First-principles data

## MgCuP in Pnma, no. 62
r2SCAN+rVV10 results
atomic volume: 14.5 Å^3/atom

## strontium selenite in P21/m, no. 11
r2SCAN+rVV10 results
incompressibility: 63 GPa

## Hf4ZrC5 in I4/m
DFT-r2SCAN results
formation energy per atom: -1.07 eV/atom

## MgBe6N4 in P-3m1, no. 164
DFT-r2SCAN results
mass density: 2.68 g/cc
energy above the lowest-energy combination of other phases: 256 meV/atom
cohesive energy E_c: 4.82 eV/atom

## PdAu2O4 in Fddd, no. 70
the study of doping limits (r2SCAN, against HSE06's band edges) results
p-type Fermi level limit above E_v: 1.13 eV
CBM energy minus n-type Fermi-level pinning energy: 0.37 eV
lower of the n-type and p-type doping limits: 0.37 eV

## BaSc3Bi in I4/mmm
r2SCAN+rVV10 results
magnetic moment: 0.15 μB per atom

## NaCaLaWO6 in P21, no. 4
DFT-r2SCAN results
mass density: 5.95 g/cc
cohesive energy E_c: 6.18 eV/atom

## Ni2Pd4GaSi5 in Pmc21, no. 26, neutral missing nickel atom (VNi), Ni-rich
DFT-r2SCAN results
E_f: 2.01 eV

## CuAlCOCl4 in P-1, no. 2
DFT-HSE06 results
calculated direct band gap: 5.50 eV

## rubidium selenide in Pnma, no. 62
DFT-r2SCAN results
mass density: 3.54 g/cc
energy above the lowest-energy combination of other phases: 11 meV/atom
cohesive energy E_c: 2.59 eV/atom
experiment: Rb2Se (Fm-3m): density 3.22 g/cm³, cohesive energy 2.78 eV per atom (heats of formation)

## La6Ti4TcSb6SiO36 in P3, no. 143
DFT-r2SCAN results
remark: the magnetic order is undecided
magnetic moment: 0.06 μB per atom

## ScNiGa2 in Cmcm
DFT-r2SCAN results
formation energy per atom: -0.69 eV/atom

## Li2TlCa4InO8 in P4mm
r2SCAN+rVV10 results
mass density: 5.07 g/cc
energy above the lowest-energy combination of other phases: 85 meV/atom
cohesive energy E_c: 4.88 eV/atom

## Mo2O3(AsO4)2 in P4/n, no. 85, (001) facet
r2SCAN+rVV10 results
ionization energy (IE) calculated with a semilocal XC functional: 8.90 eV
electron affinity at the semilocal level: 6.61 eV

## KSc32As28Te8 in P-6m2, no. 187
r2SCAN+rVV10 results
formation energy per atom: -1.51 eV/atom

## NaLi3Mo6Se8 in R-3, no. 148
DFT-HSE06 results
calculated direct band gap: 2.10 eV
calculated band gap in the presence of spin-orbit coupling: 2.03 eV

## BeAl2Si2O8 in I41/acd, no. 142
DFT-HSE06 results
calculated direct band gap: 7.79 eV

## AuInO2 in R-3m, no. 166
DFT-r2SCAN results
mass density: 9.68 g/cc
energy above the lowest-energy combination of other phases: 26 meV/atom
cohesive energy E_c: 4.05 eV/atom

## Hf2Al in P63/mmc, no. 194
DFT-r2SCAN results
incompressibility: 118 GPa

## Sr3O2(OH)2 in R-3m, no. 166
r2SCAN+rVV10 results
incompressibility: 57 GPa

## BaGa4O7 in C2/c, no. 15
DFT-HSE06 results
calculated electronic band gap: 4.25 eV

## boron nitride in F-43m, no. 216
r2SCAN+D4 results
incompressibility: 397 GPa
experiment: bulk modulus 400 GPa (zinc blende, 300 K)

## Mg10AlSi8AsP20 in I-4, no. 82
DFT-r2SCAN results
incompressibility: 76 GPa

## Hf4Co7Sn4 in P-43m, no. 215
DFT-r2SCAN results
magnetic moment: 0.43 μB per atom